First-principles data

Fm-3m Al(111) on R-3m As(0001) by r2SCAN+rVV10 → work of separation W_sep 0.67 J/m2, minimum distance across the interface d_min 2.65 Å, interfacial contact potential -0.29 eV
tetragonal Mo5Si3 (100) on top of cubic Sc3InN (100) by r2SCAN+rVV10 → work of separation W_sep 3.29 J/m2, minimum distance across the interface d_min 2.16 Å, interfacial contact potential 0.96 eV
Pb(111) on WC-ended W2C(110) (ζ-Fe2N structure) by r2SCAN+rVV10 → work of separation W_sep 1.73 J/m2, W_ad (capped at 2γ_metal) 0.93 J/m2, angle of contact 0 deg, film–substrate separation 2.08 Å
rhombohedral RbLaSe2 (11-20) on top of trigonal ThCu2P2 (10-11) by r2SCAN+rVV10 → work of separation W_sep 0.82 J/m2, minimum distance across the interface d_min 2.54 Å, interfacial dipole -0.88 eV
monoclinic PbTi3O7 (001) on top of cubic BeS (111)B by r2SCAN+rVV10 → work of separation W_sep 1.23 J/m2, minimum distance across the interface d_min 1.54 Å, interfacial dipole -2.09 eV
Cu3Au(111) on SrMoO4(001) (scheelite structure) by r2SCAN+rVV10 (remark: this method failed a lab check: a work of adhesion's change between two substrates) → work of separation W_sep 0.56 J/m2, W_ad (capped at 2γ_metal) 0.56 J/m2, angle of contact 131 deg
cubic ZrOS (100) on top of orthorhombic Sr3Sn2O7 (100) by r2SCAN+rVV10 → work of separation W_sep 1.93 J/m2, minimum distance across the interface d_min 2.00 Å, interfacial dipole 1.93 eV
P6/mmm YCu5(11-21) on P6/mmm TaB2(10-11) by r2SCAN+rVV10 → work of separation W_sep 3.20 J/m2, minimum distance across the interface d_min 2.05 Å, interfacial contact potential -0.40 eV